{"compound": "CdNpO4", "space_group": "C2/m, monoclinic", "method": "DFT (r2SCAN)", "remark": "without LO-TO splitting", "highest phonon wavenumber at q = 0 (without LO–TO splitting) [cm-1]": 650}